Task: estimate the HSE06+SOC result for holes in Zn4B6O12S (I-43m).
Answer: Seebeck coefficient at room temperature and a carrier concentration of 1e+18 cm⁻³ 761 μV K⁻¹, Seebeck coefficient at room temperature and a carrier concentration of 1e+19 cm⁻³ 563 μV K⁻¹, Seebeck coefficient at room temperature and a carrier concentration of 1e+20 cm⁻³ 367 μV K⁻¹ and Seebeck coefficient at room temperature and a carrier concentration of 1e+21 cm⁻³ 188 μV K⁻¹